Simulation summary

At the r2SCAN+U with independent particles and HSE06's gap, where absorption reaches 1 per μm level, MnMgLa₂O₆ [#148] (gap: HSE06, wavelength: 193, thickness: 500) (remark: by direct transitions alone, 0.26 eV above the indirect gap) shows a photon energy at which the absorption coefficient reaches 1 μm⁻¹ of 4.29 eV.
At the the Boltzmann equation for a metal (r2SCAN, scaled by Ziman's formula, with PBEsol's spin-orbit correction) level, HgBe₂Zr₂ [#65] (spin-orbit: if heavy) shows a phonon-limited resistivity at 77 K from the Ziman formula (r2SCAN, including any spin-orbit correction) of 5.65 μΩ cm.